DFT results

RbKAgBr3 (space group P21/m)
functional: r2SCAN+rVV10 shifted to the HSE06 gap
static refractive index n(0): 1.71
electronic part of the relative permittivity (εel): 2.92
refractive index at a wavelength of 589 nm: 1.74
long-wavelength Δn: 0.016
double refraction for 589 nm light: 0.020
νd: 27

VMn11Ga2Al2 (space group R-3m)
functional: r2SCAN
4p orbital population per Ga atom (occupied states): 3.1
Ga 4p-band center vs. EF (occupied states): -3.36 eV
3p orbital population per Al atom (occupied states): 3.1
Al 3p-band center vs. EF (occupied states): -3.33 eV

MnAl3 (space group P42/mnm)
functional: r2SCAN
ε2 at 0.5 eV excluding the intraband (Drude) term: 9.4
ε2 at 0.75 eV excluding the intraband (Drude) term: 14
ε2 at 1 eV excluding the intraband (Drude) term: 19
ε2 at 1.25 eV excluding the intraband (Drude) term: 20
ε2 at 1.5 eV excluding the intraband (Drude) term: 19
ε2 at 2 eV excluding the intraband (Drude) term: 20

SrNiGa2 (space group Cmcm)
functional: r2SCAN
reflectance (λ = 450 nm): 39 %
reflectance (λ = 550 nm): 41 %
reflectance (λ = 633 nm): 53 %
reflectance (λ = 650 nm): 55 %